Simulation summary

DD-PBE0 on HSE06 geometries predicts that a B-for-Ga substitution next to a N interstitial in wurtzite GaN (space group P6_3mc, hexagonal) (charge +2, spin 1/2, about Cs symmetry, nucleus: Ga with 4 N at 1.93 to 1.95 Å, 4.98 Å from the atom with the most spin) (remark: the isotropic part lacks core polarization) has an isotropic hf interaction constant a of ⁶⁹Ga of 7.48 MHz and a b(⁶⁹Ga) (axial hf term, A∥ = a + 2b) of 0.66 MHz.